Calculated properties

[Cr(NH<sub>2</sub>OH)(H<sub>2</sub>O)<sub>5</sub>]³⁺ dissolved in water, octahedral, quartet, ligand bound by 1 O on N, protonated at amine N; ligand, in any protonation state: hydroxylamine by B3LYP-D4/C-PCM with 12 explicit outer waters => mean bond length from Cr to the ligand's O on N 1.943 Å, average Cr–O<sub>w</sub> bond distance 2.008 angstrom, H-bond count with outer waters (solute as donor) 12, number of hydrogen bonds accepted from outer-sphere water molecules 2